DFT results

Calculations on ZnSbTe₂Cl (space group C2/m) with r2SCAN (remark: doubtful) yield a CBM effective mass of 0.26 m0.
Calculations on La₄Mg₄N₄SO₃ (space group Cm) with PBEsol yield a CBM effective mass of 0.43 m0.